Task: estimate the RPBE-D3//r²SCAN+rVV10 result for OH/GaN(0001) with NH2 and NH3 on the top-layer Ga atoms in a 3:1 ratio (coverage 0.95 per nm², intact) (remark: not checked against measurements; the slab has an unscreened polarization field; at best metastable, as a reacted form is lower in r2SCAN+rVV10).
Answer: adsorption energy (negative if bound) -0.69 eV

Q: What does r²SCAN+rVV10 on r²SCAN geometries give for Ru interstitial in a-SiBCN with 8% H (charge +1, mean over cells) (remark: not checked against measurements; the glass is a bond-switching model; the guest binds to a flaw of the glass in some cells; charge or spin leaves the guest in some cells; an electronic state is unsure)?
A: The barrier to migrate 10 Å from its lowest site is 3.22 eV.